Sc₄BiSb₂As (P2/m) by r²SCAN → bulk elastic modulus 73 GPa
Pd₆SiSb₂ (P-62m) by r²SCAN → density of states at the Fermi energy including spin-orbit interaction 0.45 per eV per atom
Y₂MnHfO₆ (P2₁/c) by r2SCAN+U shifted to the HSE06 gap → zero-frequency electronic refractive index 2.00, high-frequency relative permittivity 4.02, n at 589 nm 2.04, long-wavelength refractive-index anisotropy 0.050, optical anisotropy Δn (589 nm) 0.055, Abbe's number 41
Eu₂SiO₄(CO₃) (P-1) by r²SCAN → volume magnetization μ0M 1.06 T
Sc₄PdGaAl₂ (R-3m) by r²SCAN → elastic stiffness C11 162 GPa, elastic stiffness C12 61.1 GPa, elastic stiffness C13 45.7 GPa, elastic stiffness C33 177 GPa, elastic stiffness C44 32.3 GPa, elastic stiffness C14 -25.7 GPa
Nb₂IrGa (Pmmm) by r²SCAN → elastic stiffness C11 410 GPa, elastic stiffness C12 141 GPa, elastic stiffness C13 93.1 GPa, elastic stiffness C22 335 GPa, elastic stiffness C23 191 GPa, elastic stiffness C33 325 GPa
ZrFe₄Ga (F-43m) by r²SCAN → λ at the reflectance dip 440 nm, R at the reflectance dip 48 %
Li₂ZnHfO₄ (I-4m2) by HSE06 → calculated smallest direct gap 5.56 eV, calculated Eg (with SOC) 4.47 eV, calculated min. direct gap (incl. SOC) 5.54 eV
VCuZnAl (P4mm) by r²SCAN → shear modulus μ 54.4 GPa, Young's modulus 143 GPa, Poisson's ratio ν 0.31, density 6.40 g/cm^3, bulk modulus B 126 GPa, AU 6.9
C21H14BrClN2 (P-1) by r2SCAN+rVV10 → energy above the hull (EAH) 283 meV per atom, cohesion energy 5.27 eV per atom, density 1.66 g/cm^3
MgNiAu₂ (P4/mmm) by r²SCAN → plasma frequency 5.27 eV, √⟨v_F²⟩ 8.38 ×10⁵ m/s, interconnect figure of merit ρλ 15.3 ×10⁻¹⁶ Ω m², ħω_p,min 3.93 eV, highest plasma frequency ωp in any direction 5.83 eV, resistivity–mean free path product along the best axis 12.6 ×10⁻¹⁶ Ω m²
Pb₂OBrF (Cmme) by r²SCAN → calculated min. direct gap (incl. SOC) 2.89 eV
Sc₂Pt₂Bi (P4/mbm) by r²SCAN → formation energy from the elements -1.07 eV per atom
Cs₄Rb₂ZnFeO₅ (Cm) by r2SCAN+U → V/N 24.3 A^3/atom
ordered Ba₀.₇₅Sr₀.₂₅Sn₃ (Pmm2) by r²SCAN → ρλ along the worst axis 63.4 ×10⁻¹⁶ Ω m²
K₂LaHoS₄ (P2/m) by r2SCAN+rVV10 → formation energy from the elements -2.19 eV per atom
La₂Ir₃AgGa₄ (P-4m2) by r²SCAN → Fermi-level DOS projected onto La 5d orbitals (per eV per La atom) 1.00, Fermi-level DOS projected onto La 4f orbitals (per eV per La atom) 0.13, Fermi-level DOS projected onto Ir 5d orbitals (per eV per Ir atom) 0.72, Fermi-level DOS projected onto Ag 4d orbitals (per eV per Ag atom) 0.14, Fermi-level DOS projected onto Ga 4s orbitals (per eV per Ga atom) 0.065, Fermi-level DOS projected onto Ga 4p orbitals (per eV per Ga atom) 0.64
Sr2AgAu (Amm2) by r²SCAN → Fermi-level DOS projected onto Sr 4d orbitals (per eV per Sr atom) 0.72, Fermi-level DOS projected onto Ag 4d orbitals (per eV per Ag atom) 0.030, Fermi-level DOS projected onto Au 5d orbitals (per eV per Au atom) 0.043
AgGa4Sn (C2/m) by r²SCAN → formation energy from the elements 0.13 eV per atom
LaPO₄ (Pnma) by HSE06 → calculated smallest direct gap 6.70 eV, calculated Eg (with SOC) 6.69 eV; vs expt.: LaPO4 (P21/c): band gap = 8.7 eV
Mg₆PtBi₂ (P-62m) by r²SCAN → Bader partial charge averaged over Mg sites 1.50 e, Bader partial charge averaged over Pt sites -4.44 e, Bader partial charge averaged over Bi sites -2.28 e
La₃Ni₂Pt₇ (R-3m) by r²SCAN → Bader partial charge averaged over La sites 1.60 e, Bader partial charge averaged over Ni sites 0.15 e, Bader partial charge averaged over Pt sites -0.73 e
NiCoCl4 (P2/m) by r2SCAN+U+rVV10 shifted to the HSE06 gap → refractive index n for 589 nm light polarised normal to (001) 1.89, na(589 nm) 1.96, refractive index n along [010] at λ = 589 nm 1.96
ZrNi₆Sn (P4/mmm) by r²SCAN → n(Sn 5p) per atom summed over filled states 3.0, centre of gravity of the occupied Sn 5p states with respect to the Fermi energy -4.65 eV
Zr₄AgZn (P4/mmm) by r²SCAN → small-sphere absorption in water over the 400–700 nm range 13 μm²/μm³, small-sphere absorption in water over the 700–1350 nm range 4.1 μm²/μm³
Y₅ScAl₄ (P4/mmm) by r²SCAN → bulk elastic modulus 61 GPa
ordered Ba₁.₅Sr₀.₅In (Pmc2₁) by r²SCAN → shortest Ba–In distance 3.49 Å, shortest Sr–In distance 3.61 Å
MgMn₂Se₄ (Fd-3m) by r²SCAN → formation energy from the elements -0.92 eV per atom
ordered Ba₃Sb₀.₅P₁.₅ (P2₁/m) by r2SCAN+rVV10 shifted to the HSE06 gap → zero-frequency electronic refractive index 2.77, high-frequency relative permittivity 7.66, n at 589 nm 3.38, long-wavelength refractive-index anisotropy 0.042, optical anisotropy Δn (589 nm) 0.492, optical absorption edge at 1 μm⁻¹ (direct transitions only) 1.14 eV
Cs4Pr6C2I13 (I41/amd) by r2SCAN+rVV10 → Bader partial charge averaged over Cs sites 0.85 e, Bader partial charge averaged over Pr sites 1.57 e, Bader partial charge averaged over C sites -1.47 e, Bader partial charge averaged over I sites -0.76 e
C₃₄H₂₀N₂O₈ (P-1) by r2SCAN+rVV10 → n(N 2p) per atom summed over filled states 3.0, normalized first moment of the occupied N 2p projected density of states about the VBM -6.09 eV
ordered Sr₀.₅Ca₀.₅Mg (P4/mmm) by r²SCAN → bulk elastic modulus 23 GPa